DFT-r2SCAN gives diffusion of the pair of substitutional S and a vacancy on Al sites along the Σ5 (310)[001] symmetric tilt grain boundary in θ-CuAl2 (remark: not checked against measurements) a migration barrier along [001] of 1.51 eV.
PBEsol on r²SCAN geometries gives Cr diffusion via vacancies in NbSi2 (space group P6_222) (substituting for Nb, as a complex with a vacant Nb site) (remark: not checked against measurements; an upper bound; activation energies built on it missed their lab check) a migration energy along [010] of 5.01 eV, an upper bound on the barrier to 3D long-range migration, E_m of 5.13 eV and an E_saddle,max (solute hops) − E_min (solute–vacancy pair) of 5.01 eV.